First-principles data

KCs2F3 (I4/mmm) was studied in PBEsol, where its lowest optical phonon at the zone centre (negative if imaginary) equals -125.2 cm⁻¹, its mean electronic relative permittivity equals 2.119, its long-wavelength refractive index (mean over directions) equals 1.456 and its birefringence (extraordinary less ordinary index) equals -0.021.

TiFe2Al (Fm-3m) was studied in WC, where its formation energy equals -0.5 eV/atom.

BaSrMgB2S6 (Cm) was studied in PBEsol, where its lowest optical phonon at the zone centre (negative if imaginary) equals -52.04 cm⁻¹, its mean electronic relative permittivity equals 5.369 and its long-wavelength refractive index (mean over directions) equals 2.317.

Within r2SCAN, GaPTe2 (R-3m) is found to have a formation energy of 0.1 eV/atom.

Within r2SCAN, AuAlSe2 (P42/m) (remark: without LO-TO splitting) is found to have a highest zone-center phonon frequency of 429 cm-1.

Within r2SCAN, Zr6In3C2As (Cm) is found to have a density of states within about 0.4 eV of the Fermi level of 0.450 states/eV per atom, a highest zone-centre vibration of the computed cell of 525.8 cm⁻¹ and an energy of mixing from Zr2InAs and Zr2InC in the R3m structure of 61.43 meV/atom.

Within vdW-DF2, ZrPtNi4 (F-43m) (at 2.5 GPa) is found to have a computed band gap of 0.0 eV.

Fe4PdPt3 (I4/mmm) was studied in PET-OMat-S (machine-learned potential), where its elastic constant C44 equals 106.5 GPa, its Poisson's ratio (Hill average) equals 0.302, its longitudinal speed of sound in a polycrystal equals 4.697 km/s, its transverse speed of sound in a polycrystal equals 2.503 km/s and its elastic Debye temperature equals 345.9 K.

Within HSEsol, Ir2PtAl4 (R-3m) is found to have a computed band gap of 0.0 eV.

ordered Zr0.5Ti0.5Se2 (P2/m) was studied in vdW-DF3-opt2, where its density of states within about 0.2 eV of the Fermi level equals 0.223 states/eV per atom.

Within HSE06+BSE, BSiAsN4 (R3) is found to have a binding energy of the lowest direct exciton of 1.098 eV, an energy of the lowest bright exciton of 4.561 eV and a refractive index at 589 nm with excitons of 2.033.

Within r2SCAN+D3(BJ)-ATM, ordered Cs0.5Rb0.5LiS (P4mm) is found to have a volume of 24 Å³/atom.